| formula | symmetry | method | L* | a* value | b* (CIELAB color) | C* (CIELAB color) |
|---|---|---|---|---|---|---|
| cubic Hf3Si | Pm-3n | DFT (r2SCAN) | 80 | 0.00 | 4 | 4 |
| orthorhombic Cr2IrB2 | Immm | DFT (r2SCAN) | 78 | -1 | -1 | 2 |
| orthorhombic BaCu3In3 | Pmmn | DFT (r2SCAN) | 79 | 5 | -1 | 5 |
| monoclinic TiPt3Al | C2/c | DFT (r2SCAN) | 77 | 3 | 2 | 4 |
| PdAg2 | C2/m | DFT (r2SCAN) | 82 | 0.00 | 5 | 5 |
| PtAu2Zn8 | C2/m | DFT (r2SCAN) | 86 | 3 | 5 | 6 |
| orthorhombic AcZrAsO2 | Cmcm | DFT (r2SCAN) | 57 | 1 | -1 | 2 |
| Sc4Ni2IrCu | R-3m | DFT (r2SCAN) | 69 | 6 | 4 | 7 |
| orthorhombic CaAu4Si2 | Cmmm | DFT (r2SCAN) | 75 | 7 | -1 | 7 |
| orthorhombic Zr3CBi | Cmcm | DFT (r2SCAN) | 72 | 4 | 4 | 6 |
| monoclinic Ta2Nb3Mo2 | C2/m | DFT (r2SCAN) | 80 | 2 | 0.00 | 2 |
| hexagonal Zr3IrAu2Zn3 | P-62m | DFT (r2SCAN) | 77 | -1 | 1 | 2 |